SrCaTa2O6 [Imm2], -1.2% biaxial strain in the (001) plane; PET-OMAD-S (machine-learned potential); E(ε) − E(0) 2.723 meV atom⁻¹; average in-plane stress (tensile positive) -3.024 GPa
Ni3Cu3Sn2 [Pmm2], shear strain of +1.5% between the [010] and [001] directions; PET-OMAD-S (machine-learned potential); E(ε) − E(0) 0.336 meV atom⁻¹; τ 0.558 GPa